Computed values

With DFT (PBEsol), we obtain for tetragonal AuCu$_{5}$Sn$_{2}$ (I4/mmm, #139) a near-Fermi-level density of states (DOS, window half-width ≈ 0.2 eV) of 0.308 states/eV per atom.